Simulation summary

At the DFT (r2SCAN) level, trigonal KNaRuF₆ in P3̄1c shows a quadrupole coupling size (Na) of 1.58 MHz, a highest NQR line (Na) of 0.792 MHz, a field gradient Vzz (Ru) of 25.6 ×10²¹ V/m², a field gradient's asymmetry (Ru) of 0.06, a quadrupole coupling size (Ru) of 284 MHz and a highest NQR line (Ru) of 85.2 MHz.